Task: estimate the PBEsol on HSE06 geometries result for a pair made of Si on the Ga site and interstitial H in GaAs (charge +1, spin 1/2, about C3v symmetry, nucleus: Si with 1 H at 1.54 Å and 3 As at 2.36 Å, part of the defect, 3.4 Å from the atom with the most spin) (remark: this charge is never the stable one; the isotropic part lacks core polarization).
Answer: isotropic ²⁹Si hyperfine coupling a -224 MHz and axial ²⁹Si hyperfine coupling b (A∥ = a + 2b) -23.9 MHz

Task: estimate the LAK on r2SCAN geometries result for an O atom (bonded to 2 Ga and 1 Zn at 1.84 to 2.03 Å) in amorphous In-Ga-Zn-O (In:Ga:Zn = 1:2:1) (pristine structure from quench run 5) (remark: such values missed their lab check; a learned potential made the glass).
Answer: quadrupole coupling C_Q of ¹⁷O 4.76 MHz

Task: estimate the LC-ωPBE-D3(BJ)/SMD//B3LYP-D4 result for the aqueous cleavage of the Zn-O bond of Zn(OH)(H2O)2-OIn(OH)2(H2O) (a cluster model of an oxide of In, Ga, Zn or Sn, such as IGZO or ITO) by HF with H3O⁺ (3 further explicit waters, etchant at 1 mol/L, its parts already together, a path on which the metal first binds the new group) (remark: this method missed its lab check; the metal has fewer neighbors than in many solids, so may react far more easily than its film; the metal may hold too few waters; ωB97M-V's barriers on metals are below measured ones; forms with a further bridge, which can be much lower, were left out).
Answer: Gibbs energy barrier at 25 °C (largest rise from the reactants or any minimum reached first) 31.7 kJ/mol and log10 of the Eyring rate per bond in s⁻¹ (25 °C, 1 mol/L of preassociated etchant) 7.2

Q: What does r2SCAN give for the recoil ejection of SiF from the surface of β-Si$_{3}$N$_{4}$(0001) with 6.0 F per nm² and 6.0 NH per nm² (kick 50° from the outward normal at a random open azimuth to the group SiF as a whole, which has 3 Si-N bonds to the surface and whose Si lies 1.28 Å below the highest atom, 1.50 nm² cell at 0 K) (remark: not checked against measurements)?
A: The frozen-atom removal energy (to take neutral SiF far away with every atom frozen) is 13.22 eV.

Q: What does ωB97M-V/C-PCM//B3LYP-D4 give for bond-breaking attack by aqueous H$_{2}$O$_{2}$, whose O–O bond stays intact, on the Sc–O bond of the Sc-silicate model cluster Sc(OH)$_{2}$(H$_{2}$O)–OSi(OH)$_{3}$ (with 3 extra explicit water molecules and 1 M etchant, route where the new group first attaches to the metal) (remark: this method missed its lab check; the change with temperature is unreliable; the metal has fewer neighbors than in many solids, so may react far more easily than its film; the metal may hold too few waters; ωB97M-V's barriers on metals are below measured ones; forms with a further bridge, which can be much lower, were left out)?
A: The log10 of the Eyring rate per bond in s⁻¹ (80 °C, 1 mol/L of etchant) is 6.2.

Q: What does r2SCAN with semicore states give for the 12 Zn atoms in amorphous In-Ga-Zn oxide (In:Ga:Zn = 1:4:1) (defect-free, quenched sample 3) (remark: such values missed their lab check; a learned potential made the glass)?
A: The mean size of the quadrupole coupling C_Q of ⁶⁷Zn (over all) is 23.9 MHz, the mean size of the quadrupole coupling C_Q of ⁶⁷Zn (over the 9 bonded to 4 O) is 24.7 MHz and the mean size of the quadrupole coupling C_Q of ⁶⁷Zn (over the 3 bonded to 5 O) is 21.5 MHz.

Task: estimate the RPBE//rev-vdW-DF2 result for a layer of adsorbed C$_{2}$H$_{5}$ on the Al/Cu-terminated (001) facet of η2-CuAl (lattice axes ordered b < c < a) (lateral cell area: 1.23 nm²) (remark: not checked against measurements).
Answer: mean formation energy per adsorbate (0.8 per nm², against CH4(g) and H2(g)) 1.21 eV, mean formation energy per adsorbate (2.4 per nm², against CH4(g) and H2(g)) 1.27 eV, mean formation energy per adsorbate (3.2 per nm², against CH4(g) and H2(g)) 1.29 eV, mean formation energy per adsorbate (4.1 per nm², against CH4(g) and H2(g)) 1.37 eV, mean formation energy per adsorbate (4.9 per nm², against CH4(g) and H2(g)) 1.50 eV and mean formation energy per adsorbate (5.7 per nm², against CH4(g) and H2(g)) 1.63 eV

Q: What does r2SCAN+rVV10 give for a Si atom (in a molecule with no bond to the surface; bonded to 2 H and 2 N) of intact adsorbed SiH2(NMe2)2 on α-cristobalite SiO2(101) with 4.9 single silanols per nm² (coverage 0.61 per nm²)?
A: The shortest bond length Si-H is 1.47 Å, the longest bond length Si-H is 1.48 Å, the bond length Si-N is 1.74 Å and the height above the adsorbate-free surface's top heavy atom is 1.3 Å.

Q: What does HSE06 give for polar orthorhombic (Pca21) HfO$_{2}$ with Sr on 6.25% of the cation sites and Ta on 12.5% of the cation sites (no applied stress, one SQS realization with cell contents Hf$_{26}$Ta$_{4}$Sr$_{2}$O$_{64}$)?
A: The mean static permittivity (at fixed strain) is 24.4, the static permittivity along the long axis a (at fixed strain) is 20.1, the static permittivity along b (at fixed strain) is 28.0 and the static permittivity along the polar axis c (at fixed strain) is 25.3.

Q: What does LAK on r2SCAN geometries give for an O atom (bonded to 4 Zn at 1.94 to 2.17 Å) in amorphous In-Ga-Zn-O (In:Ga:Zn = 2:1:3) (pristine structure from quench run 7) (remark: such values missed their lab check; a learned potential made the glass)?
A: The quadrupole coupling C_Q of ¹⁷O is 3.27 MHz.

Task: estimate the ωB97M-V/SMD//B3LYP-D4 result for the aqueous reaction GeF$_{3}$-OSi(OH)$_{3}$ + HCl (Ge–O cleavage, Ge silicate cluster model) (3 additional explicit water molecules, 1 M preassociated etchant, associative pathway) (remark: this method missed its lab check; no saddle was found, so a constrained structure stands in for it).
Answer: electronic energy of the first transition state relative to the separated reactants (Ge-Cl forms) -46.5 kJ/mol

Task: estimate the LDA result for polar o-HfO$_{2}$ with 6.25% of the cations replaced by Y and 1.56% of the O sites left vacant as compensation (lattice-matched to the polar phase's (111) plane under +3% biaxial strain, own minimum-energy orientation, cation disorder from a single Hf$_{30}$Y$_{2}$O$_{63}$ SQS) (remark: not checked against measurements).
Answer: shortest edge of the pseudocubic cell 5.059 Å, middle edge of the pseudocubic cell 5.073 Å and longest edge of the pseudocubic cell 5.251 Å

Q: What does LAK on r2SCAN geometries give for an O atom (bonded to 3 In and 1 Zn at 2.04 to 2.30 Å) in amorphous In-Ga-Zn-O (In:Ga:Zn = 3:2:1) (pristine structure from quench run 3) (remark: such values missed their lab check; a learned potential made the glass)?
A: The quadrupole coupling C_Q of ¹⁷O is -2.12 MHz.

Q: What does G0W0 from r2SCAN + r2SCAN relaxation energies give for Ir on the Al site in ordered Ga$_{0.75}$Al$_{0.25}$P in #215 (alloy with an ordered atomic arrangement) (remark: spin-orbit coupling matters here, and is left out; less sure for a partly filled d or f shell; a lower state may be missing; not converged with the cell's size; not checked against measurements)?
A: The transition level above valence band (+2/+1) is 0.34 eV.

Q: What does PBEsol + Boltzmann transport with a constant mean free path give for Nb7B4C4 in Immm (r2SCAN structure, axes a < b < c) (remark: not checked against measurements)?
A: The transverse orbital magnetoresistance Δρ/ρ (averaged over three axes, with field times mean free path at 100 T nm) is 3.9 %, the transverse orbital magnetoresistance Δρ/ρ (averaged over three axes, with field times mean free path at 1000 T nm) is 94 %, the longitudinal orbital magnetoresistance Δρ/ρ (averaged over three axes, with field times mean free path at 100 T nm) is 2.0 % and the longitudinal orbital magnetoresistance Δρ/ρ (averaged over three axes, with field times mean free path at 1000 T nm) is 25 %.

Task: estimate the r2SCAN result for a pair made of F on the O site and Ge on the La site in hexagonal La$_{2}$O$_{3}$ (defect charge 0, O site with CN = 4, host d(O–La) = 2.37–2.45 Å).
Answer: Bader charge of O (mean over 2 atoms 2.5 Å from the defect's centre) -1.36 e, Bader charge of O (mean over 2 atoms 3.0 Å from the defect's centre) -1.41 e, Bader charge of O (one atom 3.3 Å from the defect's centre) -1.36 e, Bader charge of La (mean over 2 atoms 3.3 Å from the defect's centre) 2.12 e, Bader charge of La (one atom 3.4 Å from the defect's centre) 2.11 e and Bader charge of O (one atom 3.6 Å from the defect's centre) -1.40 e